Simulation summary

1. In2AlAs2Sb in Imm2, (100) surface, 8.7 Å film: SCAN ionisation energy 5.04 eV
2. α-PbO2-type GeO2 in Pbcn, (100) surface, 8.7 Å film: DFT (LDA) ionisation energy 8.66 eV
3. (112̄0) AlBAs₂ surface in #160, film 9.3 angstroms in thickness: DFT (r2SCAN) ionisation energy 5.15 eV
4. SnPt₂Se₆ (tin platinum selenide) in #12, sheet, 1-layer: DFT (LDA) ionisation energy 5.63 eV
5. baddeleyite (zirconium dioxide), (001) facet, film 5.3 angstroms in thickness: DFT (PBE) ionisation energy 7.04 eV
6. BeZn₂S₃ (beryllium zinc sulfide) in #156, (112̄0) facet, film 5.5 angstroms in thickness: HSE06@PBE ionisation energy 6.99 eV
7. strontium sulfide, (110) film, around 8 angstroms thick, outermost strontium swapped out for calcium: optB88-vdW ionisation energy 4.89 eV
8. Mg2ZnO3 in P-3m1, (10-10) surface, 5.2 Å film: hybrid DFT (HSE06) ionisation energy 6.61 eV
9. (112̄0) InBP₂ surface in #160, film 3.6 angstroms in thickness: r2SCAN+rVV10 ionisation energy 5.54 eV
10. InGaS3 in R3c, (11-20) surface, 12.7 Å film: HSE06@PBE (remark: doubtful: the cells may differ in a second way, such as a distortion that only some of them made, so their differences needn't come from the stated change) ionisation energy 7.30 eV
11. CdZn₂S₃ (cadmium zinc sulfide) in #119, (100) facet, film 3.9 angstroms in thickness: PBEsol+D3(BJ) ionisation energy 6.02 eV
12. CdSnSb₂ (cadmium tin antimonide) in #156, (112̄0) facet, film 9.2 angstroms in thickness: DFT (PBEsol) ionisation energy 4.62 eV
13. (001) β-TaNO surface in #14, film 7.6 angstroms in thickness: SCAN ionisation energy 7.16 eV
14. SnGe in F-43m, (110) surface, 8.8 Å film, hydrogen-capped: rev-vdW-DF2 ionisation energy 4.68 eV
15. MgTiN₂ (magnesium titanium nitride) in #62, (001) facet, film 7.1 angstroms in thickness: DFT (PBE) ionisation energy 4.37 eV
16. BaSnS2 in P21/c, (010) surface, 17.8 Å film: AM05 ionisation energy 3.20 eV